formula	space group	case	theory	remark	isotropic ²⁹Si hyperfine coupling a [MHz]	axial ²⁹Si hyperfine coupling b (A∥ = a + 2b) [MHz]
diamond cubic Si	Fd-3m	interstitial Co, charge 0, spin 1/2, about D3d symmetry, nucleus: Si with 4 Si at 2.36 Å, 5.9 Å from the atom with the most spin, mean of 12 alike	DD-PBE0 on HSE06 geometries	not HSE06's ground state; the isotropic part lacks core polarization	4.11	0.14
4H-silicon carbide	-	Mg–F defect pair (Mg_Si–F_C), 4H polytype, charge 0, spin 1/2, on the hexagonal site of C and the quasi-cubic site of Si, about C1 symmetry, nucleus: Si with 3 C at 1.85 to 1.86 Å, with the most spin	PBEsol on HSE06 geometries	this charge is never the stable one; the isotropic part lacks core polarization	-245	-51.2
beta-silicon nitride	-	Re substituting for Si, charge +1, spin 1, about Cs symmetry, nucleus: Si with 4 N at 1.71 to 1.74 Å, 3.01 Å from the atom with the most spin, mean of 2 alike	HSE06 hybrid DFT	the isotropic part lacks core polarization	-10.2	-1.19
low quartz (silica)	-	Na–Al defect pair (Na_i–Al_Si), charge +1, spin 1/2, about C1 symmetry, nucleus: Si with 4 O at 1.60 to 1.62 Å, 3.57 Å from the atom with the most spin	r²SCAN on HSE06 geometries	HSE06, which gave the structure, may spread the hole too far; the isotropic part lacks core polarization	12.2	-0.39
monoclinic zirconia	P21/c, No. 14	Si–N defect pair (Si_Zr–N_O), charge 0, spin 1/2, on the O site with 4 Zr at a mean 2.21 Å, about C1 symmetry, nucleus: Si with 3 O at 1.65 to 1.70 Å and 1 N at 1.77 Å, part of the defect, 1.77 Å from the atom with the most spin	DD-PBE0 on HSE06 geometries	this charge is never the stable one; the isotropic part lacks core polarization	37.8	0.96
zincblende SiGe	F-43m, No. 216	H–Ga defect pair (H_i–Ga_Si), an ordered alloy, charge -1, spin 1/2, about Cs symmetry, nucleus: Si with 1 H at 1.58 Å and 3 Ge at 2.37 Å, with the most spin	DD-PBE0 on HSE06 geometries	this charge is never the stable one; probably depends on the cell's size; the isotropic part lacks core polarization	-55.0	-15.1
θ-alumina	-	Si–Si defect pair (Si_Al–Si_Al), charge -1, spin 1/2, on the Al site with 4 O at a mean 1.77 Å and the Al site with 6 O at a mean 1.93 Å, about Cs symmetry, nucleus: Si with 3 O at 1.62 to 1.66 Å and 1 Si at 2.23 Å, part of the defect, 2.23 Å from the atom with the most spin	r²SCAN on HSE06 geometries	this charge is never the stable one; the isotropic part lacks core polarization	-190	-8.35
sinoite (disilicon dinitride oxide)	-	vanadium substituting for Si, charge -2, spin 3/2, about C1 symmetry, nucleus: Si with 1 O at 1.63 Å and 3 N at 1.63 to 1.75 Å, 3.06 Å from the atom with the most spin	r²SCAN on HSE06 geometries	the isotropic part lacks core polarization	-10.7	0.51